Simulation summary

1. CH3CH2O adsorbate on Rh(111) predosed with 1.3 hfac per square nanometre, 1.57 nm² cell, hfac: hexafluoroacetylacetonate: r²SCAN+rVV10//rev-vdW-DF2 (remark: the same calculation in rev-vdW-DF2 missed its lab check on clean surfaces; the slab's lower magnetic state isn't used; the clean surface's cell may differ in width) ΔE_ads relative to the clean surface (positive = weaker adsorption) -0.21 eV
2. amorphous indium gallium zinc oxide with an atomic ratio of In:Ga:Zn = 1:4:1, O atom (bonded to 2 In, 1 Ga and 1 Zn at 1.92 to 2.27 Å), quenched sample no. 7, free of defects: r²SCAN (remark: such values missed their lab check; a learned potential made the glass) ¹⁷O quadrupole coupling constant (C_Q) -3.61 MHz, quadrupole asymmetry parameter η 0.69
3. the gas-phase insertion SiBr4 + GeH2 → GeH2BrSiBr3: CCSD(T)//ωB97X-D3(BJ) enthalpy of reaction at 298 K -177.2 kJ mol⁻¹
4. hexagonal Ta5N6 in #193, diffusion of interstitial fluorine, along the fastest direction [001], p(F2) = 1 bar, assuming a dilute solution and no compound formation: r²SCAN+rVV10 + harmonic transition-state theory on rescaled r²SCAN geometries and vibrations (remark: not checked against measurements; the real crystal is probably full of vacancies, unlike this ideal one; one saddle of the network is mostly a move of host atoms, with an assumed prefactor; beyond the dilute limit, so only a formal value) log10 permeability in atoms/(m·s) at 100 °C -11.4, log10 permeability in atoms/(m·s) at 400 °C 1.4